Calculated properties

| crystal | space group | case | functional | result |
|---|---|---|---|---|
| LaIr | P63/mmc | (10-10) surface, 3.8 Å film | HSE06 hybrid DFT | E_vac − E_F 2.20 eV |
| InAlS₂ | Pnma, No. 62 | - | r2SCAN+rVV10 | formation enthalpy -0.93 eV/atom |